First-principles data

orthorhombic Mn$_{2}$BiSb (space group Pnma) | DFT-r2SCAN | bulk elastic modulus 50 GPa
monoclinic MgGeO$_{2}$(OH)$_{2}$ (space group P2$_{1}$) | HSE06+D3 | atomic volume 7.6 Å^3/atom
orthorhombic AlSnF$_{7}$ (space group Cmcm) | DFT-r2SCAN | net spin moment 0.00 Bohr magnetons per atom
InSbTe (space group Pnma) | r2SCAN+rVV10 | calculated band-gap energy 0.75 eV